{"compound": "zinc-blende Si0.5Ge0.5 (110) surface", "system": "7.9 Å slab, dangling bonds saturated with H", "method": "r²SCAN", "z_max − z_min of the non-H nuclei in the slab [Å]": 5.829, "smallest separation between two non-hydrogen atoms [Å]": 2.384}
{"compound": "Sn2S3Se", "space_group": "Cm", "method": "r²SCAN+D3(BJ)-ATM", "cell volume per atom [Å³ per atom]": 24}
{"compound": "tetragonal ordered Zn0.5Hg0.5S", "space_group": "P-4m2", "method": "r²SCAN0", "remark": "doubtful: it includes the strain energy of another functional's geometry", "E_mix (ref. ZnS and HgS, both F-43m) [meV per atom]": 15.17}
{"compound": "B27 TiSi (100) surface", "system": "thickness t = 9.7 Å", "method": "PET-MAD-S 1.6 (machine-learned potential)", "surface energy per unit area [J/m^2]": 2.7}
{"compound": "monoclinic ordered CdSe0.4Te0.6", "space_group": "Cm", "system": "neutral point defect V_Te (site 2 of 3), 30-atom cell, μi = μi(pure element)", "method": "PET-MAD-S 1.6 (machine-learned potential)", "energy of formation [eV]": 2.8}
{"compound": "γ′-Fe4C", "space_group": "Pm-3m", "method": "GGA-PBE", "computed band gap Eg [eV]": 0.0}
{"compound": "TlF-I", "space_group": "P4/nmm", "system": "sheet, 4 layers", "method": "LDA", "ionization potential (IP) [eV]": 5.9}
{"compound": "orthorhombic Ni1 Pd1", "space_group": "Pmmn", "method": "EAM (force field)", "remark": "without LO-TO splitting", "top zone-centre optical mode [cm^-1]": 254}
{"compound": "low quartz (SiO2)", "system": "(0001) slab, thickness t = 5.5 Å", "method": "HSE06@PBE", "CBM depth below vacuum [eV]": 4.2, "experiment": "SiO2 (amorphous): electron affinity = 0.9 eV (298 K)"}
{"compound": "B3 AlP", "method": "LDA", "shear modulus (VRH average) [GPa]": 47.05, "aggregate Young's modulus Y (VRH) [GPa]": 120.1, "elastic stiffness coefficient c11 [GPa]": 131.8, "elastic stiffness coefficient c12 [GPa]": 68.57, "elastic stiffness coefficient c44 [GPa]": 61.41, "Poisson's ratio from the Hill-averaged bulk and shear moduli": 0.277}
{"compound": "hexagonal Mo1 Se1 Te1", "space_group": "P6_3mc", "system": "2D sheet, 1L", "method": "rVV10", "cleavage energy [J/m^2]": 0.5}
{"compound": "tetragonal C1 Hf2 N1", "space_group": "P4/mmm", "method": "GGA-PBEsol", "density of states N(E) averaged over approximately EF ± 0.4 eV [states/eV per atom]": 0.211}
{"compound": "Ge3 N4", "system": "film, in (0001) orientation,, around 8 Å in thickness", "method": "GGA-PBE", "CBM depth below vacuum [eV]": 5.2}
{"compound": "orthorhombic Al3 As1 Ga1 P3", "space_group": "Amm2", "method": "GGA-PBEsol", "mean Al–neighbor distance (4 nearest neighbors) [Å]": 2.388}
{"compound": "monoclinic Mo3 Nb2", "space_group": "C2/m", "method": "PET-MAD-S 1.6 (machine-learned potential)", "lowest zone-center optical phonon frequency (negative if imaginary) [cm^-1]": 124.3}
{"compound": "orthorhombic ordered WSi1.5Ge0.5 (010) surface", "space_group": "Amm2", "system": "thickness t = 9.1 Å", "method": "GGA-PBEsol", "remark": "doubtful", "density of states N(E) averaged over approximately EF ± 0.2 eV [states/eV per atom]": 0.487}